First-principles data

clean (100) face of TiN versus amorphous Si3N4 carrying 4.3 NH2 and 4.3 NH groups per square nanometer, initial uptake of RuO4 after the inhibitor trimethoxy(phenyl)silane (100 Pa; a full layer wherever it stays), precursor at 10 Pa by transition-state theory on optB88-vdW//r²SCAN+rVV10 (no better than guessing on published processes) (remark: r2SCAN+rVV10 missed its lab check on sticking probabilities; first steps on ideal surfaces, not a film's selectivity; one patch of a glass that a learned potential made; the slab has a lower form; this approach missed its lab check on selectivity; uptake on TiN(100) may be too high) -> log10(rate on TiN(100) / rate on Si3N4) at 150 °C 7.9, log10(rate on TiN(100) / rate on Si3N4) at 250 °C 7.3